Computed values

At the PET-OMat-S (machine-learned potential) level, zinc-blende MgSe shows a G<sub>Hill</sub> of 15.50 GPa, a VRH Young's modulus of 41.74 GPa, a single-crystal elastic constant C11 of 57.58 GPa, a single-crystal elastic constant C12 of 39.16 GPa, a single-crystal elastic constant C44 of 21.98 GPa and a Hill-averaged Poisson ratio of 0.346.

According to r2SCAN, alpha-quartz GeO<sub>2</sub> has a formation energy from the elements of -1.8 eV atom⁻¹. As measured, it has a formation enthalpy of -537.6 kJ/mol (hexagonal).

According to r2SCAN, a substitutional In impurity at the Ni site in spinel Ni<sub>2</sub>GeO<sub>4</sub> (1 in 8) (remark: doubtful: the moment doesn't fit the electron count, so bands are partly filled on this k-mesh) has a net spin magnetic moment per cell of 13.29 μB and a maximum atom-resolved spin moment of 1.663 μB.

According to HSE06, GeSiO4 in P2221 has a unit cell dimension a of 5.033 Å, a cell parameter along the b axis of 7.525 Å and a unit-cell edge length c of 4.993 Å.

At the PBEsol level, a neutral Se-site vacancy (site 2 of 3) in a sheet of ordered In<sub>0.5</sub>Ga<sub>0.5</sub>Se<sub>0.75</sub>Te<sub>0.25</sub> (32-atom cell, from the pure elements) shows an E<sub>f</sub> of 2.0 eV.

According to PBEsol, a substitutional Ag impurity at the Ni site (next to 4 Ni and 8 Pt) in Ni-Pt compound NiPt in C2/m (1 in 16) (remark: doubtful: it relaxed to a cell whose proportions differ from the given one's by over 8%) has a substitutional energy of 0.6 eV.

At the r2SCAN+SOC level, a substitutional Bi impurity at the Ga site in MAX-phase V<sub>2</sub>GaC (1 in 8) shows a substitutional energy of 2.2 eV.

At the r2SCAN level, the Ti-Ir-Rh compound Ti<sub>2</sub>IrRh in Cmcm shows a formation energy from the elements of -0.9 eV atom⁻¹.